Calculated properties

Task: estimate the DFT-PBEsol result for the band of the Hf-O stretch of O bonded to Hf and Si (mixed with the symmetric Si-Cl stretch of Cl bonded to Si; skeletal bend at Si bonded to three Cl and O; one mode per cell) at the reacting site after the step Hf-O-H* + SiCl4 → Hf-O-SiCl3* + HCl (earlier: HfCl4 binds at O-H and loses Cl as HCl, then H2O replaces the grafted group's Cl with OH, releasing HCl (three times)) on (101)-oriented alpha-cristobalite SiO2 with 4.9 Q3 Si-OH surface sites per nm² (in-plane cell area of 1.6 nm²) (remark: such values missed their lab check in r2SCAN+rVV10; another conformer than in r2SCAN+rVV10; the product may have lower forms).
Answer: harmonic frequency ω 536 1/cm